- Ge$_{3}$Sb$_{2}$Se$_{3}$Te$_{3}$ (C2/m), +1.6% biaxial strain in the (001) plane: DFT-PBEsol longest distance from Te to its first shell of neighbours 3.037 Å, strain normal to the (001) plane -1.107 %
- W$_{3}$MoS$_{4}$Te$_{4}$ (Pm), +1% uniaxial strain along [010]: r²SCAN+D3(BJ) longest distance from Te to its first shell of neighbours 2.763 Å, mean transverse strain -0.331 %
- Zn$_{3}$CdS$_{2}$SeTe (Cm), +1.5% biaxial strain in the (001) plane: DFT (r2SCAN) longest distance from Te to its first shell of neighbours 2.739 Å, strain normal to the (001) plane -1.295 %
- BiSbSeTe$_{2}$ (Cm), +4.5% biaxial strain in the (001) plane: r²SCAN+D3(BJ) longest distance from Te to its first shell of neighbours 3.234 Å, strain normal to the (001) plane -3.207 %
- In4S3Te3 (C2/m), -2% biaxial strain in the (100) plane: r²SCAN+rVV10 longest distance from Te to its first shell of neighbours 3.066 Å, strain normal to the (100) plane 2.001 %
- Cd3HgTe4 (Cm), +1% biaxial strain in the (100) plane: DFT-PBEsol longest distance from Te to its first shell of neighbours 2.834 Å, strain normal to the (100) plane -0.828 %
- NiVTe$_{4}$ (P2$_{1}$/m), -2.4% uniaxial strain along [010]: DFT-PBEsol longest distance from Te to its first shell of neighbours 2.727 Å, mean transverse strain 0.875 %
- In$_{2}$TeS (Ima2): DFT-PBEsol longest distance from Te to its first shell of neighbours 2.820 Å
- WV$_{3}$SeTe$_{7}$ (Pm), +1% biaxial strain in the (001) plane: r²SCAN+rVV10 longest distance from Te to its first shell of neighbours 2.844 Å, strain normal to the (001) plane -0.643 %
- AuTe2Cl (Cmcm), at 2 GPa: DFT-PBE longest distance from Te to its first shell of neighbours 2.804 Å, change in volume -5.974 %
- Mo$_{2}$SSe$_{2}$Te (Cm), -1.2% uniaxial strain along [001]: r²SCAN+D3(BJ) longest distance from Te to its first shell of neighbours 2.698 Å, mean transverse strain 0.240 %
- Hf2S2SeTe (Pm), -1% uniaxial strain along [010]: PBE+D3(BJ) longest distance from Te to its first shell of neighbours 2.940 Å, mean transverse strain 0.306 %
- BiNbTe4 (P21/m), under an applied pressure of 3 GPa: r²SCAN+D3(BJ) longest distance from Te to its first shell of neighbours 3.660 Å, change in volume -7.080 %
- In4TeSeS2 (Pm), -0.75% biaxial strain in the (001) plane: DFT-PBEsol longest distance from Te to its first shell of neighbours 2.882 Å, strain normal to the (001) plane 0.347 %
- Cd$_{6}$Se$_{5}$Te (Cm), -0.8% biaxial strain in the (100) plane: DFT (LDA) longest distance from Te to its first shell of neighbours 2.757 Å, strain normal to the (100) plane 0.917 %
- HfZrSe$_{2}$Te$_{2}$ (P2/m), -1.2% uniaxial strain along [001]: r²SCAN+D3(BJ) longest distance from Te to its first shell of neighbours 2.885 Å, mean transverse strain 0.236 %
- InAlSe$_{2}$Te (Cm), +0.75% uniaxial strain along [100]: PBE+D3(BJ) longest distance from Te to its first shell of neighbours 3.281 Å, mean transverse strain -0.179 %
- Hg$_{2}$ZnTe$_{3}$ (C2), +1% biaxial strain in the (100) plane: DFT-PBEsol longest distance from Te to its first shell of neighbours 3.107 Å, strain normal to the (100) plane -0.834 %
- Ge$_{2}$SeTe (Cm), +1.5% uniaxial strain along [010]: DFT (r2SCAN) longest distance from Te to its first shell of neighbours 3.417 Å, mean transverse strain -0.603 %
- In8SeSTe6 (#35): DFT (r2SCAN) longest distance from Te to its first shell of neighbours 2.834 Å
- Mo$_{4}$S$_{3}$Te$_{5}$ (Cm), -1.2% uniaxial strain along [010]: r²SCAN+rVV10 longest distance from Te to its first shell of neighbours 2.740 Å, mean transverse strain 0.243 %
- Sn$_{8}$S$_{2}$Se$_{3}$Te$_{3}$ (Pmm2), -2% biaxial strain in the (010) plane: DFT-PBE longest distance from Te to its first shell of neighbours 3.233 Å, strain normal to the (010) plane 1.293 %
- Mo4Se7Te (Cm), +2% uniaxial strain along [001]: r²SCAN+D3(BJ) longest distance from Te to its first shell of neighbours 2.716 Å, mean transverse strain -0.390 %